DFT results

Task: estimate the r2SCAN result for a (100)-oriented MnP-type chromium(III) phosphide surface (10.6 Å thick film) (remark: doubtful: it includes the strain energy of another functional's geometry).
Answer: specific surface energy 2.7 J m⁻²

Q: What does SCAN give for V(Sn)^{0} in SnGe5Si2 (space group P3m1) (32-site supercell, all Δμ = 0 relative to the elemental phases)?
A: The ΔEf is 1.8 eV.